{"formula": "aluminum (111) surface, bare before adsorption, with 3.6 × 10¹⁴ Br atoms/cm² adsorbed", "case": "A = 0.83 nm² per surface cell", "xc": "r2SCAN+rVV10", "mean atoms-in-molecules (AIM) charge by Bader partitioning for added Br with Al coordination number 2 [e]": -0.80, "⟨d(Br–Al)⟩ for added Br bonded to 2 Al [Å]": 2.607}
{"formula": "initially bare MgO(100), after adsorbing 2.8 HCl per nm²", "case": "1.41 nm² cell", "xc": "r2SCAN+rVV10", "remark": "a rebuilt layer, which a real surface needn't reach", "mean atoms-in-molecules (AIM) charge by Bader partitioning for added H with O coordination number 1 [e]": 0.59, "⟨d(H–O)⟩ for added H bonded to 1 O [Å]": 0.976}
{"formula": "(2×1)-reconstructed Si(100) with one H on every dimer atom after H→I exchange of 5.1 per nm²", "case": "A = 1.18 nm² per surface cell", "xc": "r2SCAN+rVV10", "mean atoms-in-molecules (AIM) charge by Bader partitioning for added I with Si coordination number 1 [e]": -0.53, "⟨d(I–Si)⟩ for added I bonded to 1 Si [Å]": 2.458}
{"formula": "(0001) face of low quartz (SiO2), initially adsorbate-free and closed by Si–O–Si linkages, with HF adsorbed to an areal density of 4.9 nm⁻²", "case": "A = 1.44 nm² per surface cell", "xc": "r2SCAN+rVV10", "remark": "a rebuilt layer, which a real surface needn't reach", "mean atoms-in-molecules (AIM) charge by Bader partitioning for added H with O coordination number 1 [e]": 0.64, "⟨d(H–O)⟩ for added H bonded to 1 O [Å]": 0.970}
{"formula": "β-Si3N4(0001) with 6.0 × 10¹⁴ F/cm² and 6.0 × 10¹⁴ NH/cm², after taking up 1.3 × 10¹⁴ HF/cm²", "case": "A = 1.50 nm² per surface cell", "xc": "r2SCAN+rVV10", "remark": "a rebuilt layer, which a real surface needn't reach", "mean atoms-in-molecules (AIM) charge by Bader partitioning for added H with N coordination number 1 [e]": 0.42, "⟨d(H–N)⟩ for added H bonded to 1 N [Å]": 1.009}
{"formula": "initially clean wurtzite ZnO(10-10) surface after adsorption of 6.0 HCl molecules per nm²", "case": "A = 1.34 nm² per surface cell", "xc": "r2SCAN+rVV10", "mean atoms-in-molecules (AIM) charge by Bader partitioning for added Cl with Zn coordination number 2 [e]": -0.64, "⟨d(Cl–Zn)⟩ for added Cl bonded to 2 Zn [Å]": 2.410}
{"formula": "initially bare Cu(111), after adsorbing 6.1 Cl per nm²", "case": "0.66 nm² cell", "xc": "r2SCAN+rVV10", "⟨Q_Bader⟩ for added Cl bound to 3 Cu at an fcc site [e]": -0.52, "average Cl-Cu bond length for added Cl at an fcc hollow site bonded to 3 Cu [Å]": 2.359}
{"formula": "hydroxylated bixbyite In2O3(111), with 3.4 bridging OH per nm², after replacing 2.3 OH per nm² by Cl", "case": "1.78 nm² cell", "xc": "r2SCAN+rVV10", "mean atoms-in-molecules (AIM) charge by Bader partitioning for added Cl with In coordination number 2 [e]": -0.68, "⟨d(Cl–In)⟩ for added Cl bonded to 2 In [Å]": 2.683}
{"formula": "F-terminated rutile SnO2(110) (terminal fluorine 4.7 nm⁻², bridging fluorine 4.7 nm⁻²) with HF then adsorbed at a coverage of 3.1 nm⁻²", "case": "A = 1.29 nm² per surface cell", "xc": "r2SCAN+rVV10", "remark": "a rebuilt layer, which a real surface needn't reach; sensitive to the slab's thickness", "mean atoms-in-molecules (AIM) charge by Bader partitioning for added H with O coordination number 1 [e]": 0.65, "⟨d(H–O)⟩ for added H bonded to 1 O [Å]": 0.987}
{"formula": "a rearranged form of amorphous Al2O3 with OH, after replacing 5.4 OH per nm² by F", "case": "1.11 nm² cell", "xc": "r2SCAN+rVV10", "remark": "a rebuilt layer, which a real surface needn't reach; one patch of a glass that a learned potential made", "mean atoms-in-molecules (AIM) charge by Bader partitioning for added F with Al coordination number 1 [e]": -0.88, "⟨d(F–Al)⟩ for added F bonded to 1 Al [Å]": 1.684}
{"formula": "OH-terminated a-InGaZnO4 (rearranged) after substitution of Br for 3.4 OH per nm²", "case": "A = 1.16 nm² per surface cell", "xc": "r2SCAN+rVV10", "remark": "a rebuilt layer, which a real surface needn't reach; one patch of a glass that a learned potential made", "mean atoms-in-molecules (AIM) charge by Bader partitioning for added Br with Ga coordination number 1 [e]": -0.54, "⟨d(Br–Ga)⟩ for added Br bonded to 1 Ga [Å]": 2.288}
{"formula": "restructured a-HfO2 with F after adsorption of 1.7 HF molecules per nm²", "case": "A = 1.20 nm² per surface cell", "xc": "r2SCAN+rVV10", "remark": "a rebuilt layer, which a real surface needn't reach; one patch of a glass that a learned potential made", "mean atoms-in-molecules (AIM) charge by Bader partitioning for added H with O coordination number 1 [e]": 0.65, "⟨d(H–O)⟩ for added H bonded to 1 O [Å]": 0.978}
{"formula": "initially bare bixbyite Y2O3(111) surface at an adsorbed HF coverage of 1.5 nm⁻²", "case": "A = 1.94 nm² per surface cell", "xc": "r2SCAN+rVV10", "mean atoms-in-molecules (AIM) charge by Bader partitioning for added F with Y coordination number 2 [e]": -0.86, "⟨d(F–Y)⟩ for added F bonded to 2 Y [Å]": 2.366}
{"formula": "a rearranged form of bare β-Ga2O3(010), after adsorbing 5.1 HBr per nm²", "case": "1.37 nm² cell", "xc": "r2SCAN+rVV10", "remark": "a rebuilt layer, which a real surface needn't reach", "mean atoms-in-molecules (AIM) charge by Bader partitioning for added Br with Ga coordination number 1 [e]": -0.55, "⟨d(Br–Ga)⟩ for added Br bonded to 1 Ga [Å]": 2.351}
{"formula": "Si0.5Ge0.5(100)-(2×1) with one H on each dimer atom, after exchanging 4.9 H per nm² for Cl", "case": "A = 1.23 nm² per surface cell", "xc": "r2SCAN+rVV10", "remark": "one random arrangement of the alloy", "mean atoms-in-molecules (AIM) charge by Bader partitioning for added Cl with Si coordination number 1 [e]": -0.76, "⟨d(Cl–Si)⟩ for added Cl bonded to 1 Si [Å]": 2.059}
{"formula": "0.25 ML O(hcp)-(2×2)/Ru(0001) + 7.9 F(ads) per nm²", "case": "A = 1.01 nm² per surface cell", "xc": "r2SCAN+rVV10", "mean atoms-in-molecules (AIM) charge by Bader partitioning for added F with Ru coordination number 1 [e]": -0.57, "⟨d(F–Ru)⟩ for added F bonded to 1 Ru [Å]": 1.893}
{"formula": "initially bare TiN(111), ending in Ti, after replacing 1.1 N per nm² by 3 Cl each", "case": "A = 0.93 nm² per surface cell", "xc": "r2SCAN+rVV10", "remark": "its electronic state is in doubt", "mean atoms-in-molecules (AIM) charge by Bader partitioning for added Cl with Ti coordination number 3 [e]": -0.78, "⟨d(Cl–Ti)⟩ for added Cl bonded to 3 Ti [Å]": 2.501}
{"formula": "initially bare W(110), after adsorbing 4.7 O per nm²", "case": "0.85 nm² cell", "xc": "r2SCAN+rVV10", "mean atoms-in-molecules (AIM) charge by Bader partitioning for added O with W coordination number 3 [e]": -1.17, "⟨d(O–W)⟩ for added O bonded to 3 W [Å]": 2.059}
{"formula": "iridium (111) surface, bare before adsorption, with 11.8 × 10¹⁴ F atoms/cm² adsorbed", "case": "A = 0.76 nm² per surface cell", "xc": "r2SCAN+rVV10", "mean atoms-in-molecules (AIM) charge by Bader partitioning for added F with Ir coordination number 1 [e]": -0.48, "⟨d(F–Ir)⟩ for added F bonded to 1 Ir [Å]": 1.885}
{"formula": "OH-passivated 4H-SiC(0001) (one ligand per surface Si) with 1.0 Si–OH sites per nm² converted to Si–Cl", "case": "A = 0.98 nm² per surface cell", "xc": "r2SCAN+rVV10", "remark": "on the hexagonally stacked one of this polytype's two terraces; the starting surface has a lower form", "mean atoms-in-molecules (AIM) charge by Bader partitioning for added Cl with Si coordination number 1 [e]": -0.77, "⟨d(Cl–Si)⟩ for added Cl bonded to 1 Si [Å]": 2.092}
{"formula": "initially bare Rh(100), after adsorbing 7.0 O per nm²", "case": "1.15 nm² cell", "xc": "r2SCAN+rVV10", "remark": "its electronic state is in doubt", "mean atoms-in-molecules (AIM) charge by Bader partitioning for added O with Rh coordination number 3 [e]": -0.80, "⟨d(O–Rh)⟩ for added O bonded to 3 Rh [Å]": 2.009}
{"formula": "clean NiAl(110) surface after uptake of 4.3 I atoms/nm²", "case": "A = 0.92 nm² per surface cell", "xc": "r2SCAN+rVV10", "mean Bader charge (added I bonded to 1 Al and 2 Ni) [e]": -0.45, "mean I-Ni bond length (added I bonded to 1 Al and 2 Ni) [Å]": 2.652, "mean I-Al bond length (added I bonded to 1 Al and 2 Ni) [Å]": 2.876}
{"formula": "initially bare Ni(110), after adsorbing 5.9 H per nm²", "case": "0.68 nm² cell", "xc": "r2SCAN+rVV10", "remark": "its electronic state is in doubt", "mean atoms-in-molecules (AIM) charge by Bader partitioning for added H with Ni coordination number 3 [e]": -0.30, "⟨d(H–Ni)⟩ for added H bonded to 3 Ni [Å]": 1.683}
{"formula": "hydroxylated anatase TiO2(001) with 4.7 terminal OH/nm² after adsorption of 0.8 HF/nm²", "case": "A = 1.28 nm² per surface cell", "xc": "r2SCAN+rVV10", "remark": "a rebuilt layer, which a real surface needn't reach", "mean atoms-in-molecules (AIM) charge by Bader partitioning for added H with O coordination number 1 [e]": 0.61, "⟨d(H–O)⟩ for added H bonded to 1 O [Å]": 0.965}
{"formula": "hydroxylated m-ZrO2(-111) (4.5 bridging OH/nm²) after adsorption of 1.5 HF/nm²", "case": "A = 1.33 nm² per surface cell", "xc": "r2SCAN+rVV10", "remark": "a rebuilt layer, which a real surface needn't reach", "mean atoms-in-molecules (AIM) charge by Bader partitioning for added H with O coordination number 1 [e]": 0.60, "⟨d(H–O)⟩ for added H bonded to 1 O [Å]": 0.965}
{"formula": "initially clean (010) facet of α-phase MoO3 with HF adsorbed to a surface density of 3.1 × 10¹⁴ molecules/cm²", "case": "A = 1.29 nm² per surface cell", "xc": "r2SCAN+rVV10", "remark": "the slab may be too thin", "mean atoms-in-molecules (AIM) charge by Bader partitioning for added F with H coordination number 1 [e]": -0.76, "⟨d(F–H)⟩ for added F bonded to 1 H [Å]": 0.958}
{"formula": "AlN(0001) with every outermost Al singly capped (NH2:NH3 = 3:1), following NH2 → Br ligand exchange at 1.0 nm⁻²", "case": "A = 1.00 nm² per surface cell", "xc": "r2SCAN+rVV10", "remark": "the polar slab has an unscreened field", "mean atoms-in-molecules (AIM) charge by Bader partitioning for added Br with Al coordination number 1 [e]": -0.78, "⟨d(Br–Al)⟩ for added Br bonded to 1 Al [Å]": 2.450}
{"formula": "molybdenum (110) surface, bare before adsorption, with 21.5 × 10¹⁴ F atoms/cm² adsorbed", "case": "A = 0.84 nm² per surface cell", "xc": "r2SCAN+rVV10", "remark": "a rebuilt layer, which a real surface needn't reach", "mean atoms-in-molecules (AIM) charge by Bader partitioning for added F with Mo coordination number 2 [e]": -0.65, "⟨d(F–Mo)⟩ for added F bonded to 2 Mo [Å]": 2.065}
{"formula": "gold (100) surface, bare before adsorption, with 17.8 × 10¹⁴ Br atoms/cm² adsorbed", "case": "A = 1.34 nm² per surface cell", "xc": "r2SCAN+rVV10", "remark": "a rebuilt layer, which a real surface needn't reach", "mean Bader atomic charge qB of added Br bonded to 2 neighboring Au, one or more of them over 0.6 Å higher than the Br [e]": -0.24, "mean Br–Au bond distance for added Br coordinated to 2 Au and lying more than 0.6 Å below at least one of them [Å]": 2.563}
{"formula": "initially bare Ge(100), with buckled dimers (p(2×2)), after adsorbing 3.1 HBr per nm²", "case": "1.28 nm² cell", "xc": "r2SCAN+rVV10", "mean atoms-in-molecules (AIM) charge by Bader partitioning for added Br with Ge coordination number 1 [e]": -0.46, "⟨d(Br–Ge)⟩ for added Br bonded to 1 Ge [Å]": 2.331}
{"formula": "bare TaN(100) in the cubic structure following fluorine adsorption, 7.8 × 10¹⁴ cm⁻² F added", "case": "A = 0.77 nm² per surface cell", "xc": "r2SCAN+rVV10", "remark": "r2SCAN+rVV10's magnetism here may be an artefact; the starting surface has a lower form", "mean atoms-in-molecules (AIM) charge by Bader partitioning for added F with Ta coordination number 1 [e]": -0.64, "⟨d(F–Ta)⟩ for added F bonded to 1 Ta [Å]": 1.872}
{"formula": "clean GaAs(110) surface after uptake of 3.0 Cl atoms/nm²", "case": "A = 1.35 nm² per surface cell", "xc": "r2SCAN+rVV10", "remark": "a rebuilt layer, which a real surface needn't reach", "mean atoms-in-molecules (AIM) charge by Bader partitioning for added Cl with Ga coordination number 2 [e]": -0.64, "⟨d(Cl–Ga)⟩ for added Cl bonded to 2 Ga [Å]": 2.446}